Simulation summary

Q: What does PET-OMat-S (machine-learned potential) give for As2Ga7P2Sb3 (R3m)?
A: The E_form is -0.22 eV/atom.

Task: estimate the hybrid DFT (HSE06) result for beta-Y2Si2O7 (C2/m).
Answer: E_form -3.39 eV/atom